Computed values

- h-W$_{2}$N$_{3}$, chromium incorporated on the tungsten sublattice ($\mathrm{Cr_{W}}$), site fraction 1/16: HSE06 hybrid DFT density of electronic states g(E) within roughly 0.4 eV on either side of the Fermi level 0.274 states/eV per atom